Simulation summary

- wurtzite AlN, Zn–Y complex (Zn_Al–Y_Al), charge +1, spin 1, about C1 symmetry, nucleus: N with 3 Al at 1.91 Å and 1 Zn at 2.19 Å, 3.31 Å from the atom with the most spin: r2SCAN on HSE06 geometries quadrupole coupling eQVzz/h of ¹⁴N 4.53 MHz, net spin on the atom (in its Voronoi cell) 0.487 electrons